First-principles data

[r2SCAN on HSE06 geometries] HfO2 (space group Pca21), Sc on Hf's site, charge 0, spin 1/2, about C1 symmetry, nucleus: O with 3 Hf at 2.03 to 2.21 Å, 2.59 Å from the atom with the most spin (remark: a lower, rearranged state exists; the electron may be partly the host's own): ¹⁷O nuclear quadrupole coupling e²Qq/h = 1.98 MHz, Voronoi spin population of the atom = 0.101 electrons